Simulation summary

compound  system  theory  zero-point vibrational energy correction to the barrier from the adsorbed state [eV]  zero-point contribution to the energy of the transition state above the separated reactants [eV]  ZPE correction to the adsorption energy before reaction [eV]  zero-point energy correction to the reaction energy, from separated reactants to separated products [eV]
Si(111) with every top Si atom bearing a single H  etch step (*Si)GeH(OH)2 + H2O(g) → *SiH + GeH(OH)3(g) (H2O breaking the last Ge-Si back bond), surface unit cell of 1.15 nm²  r2SCAN+rVV10  -0.06  0.04  0.1  -0.03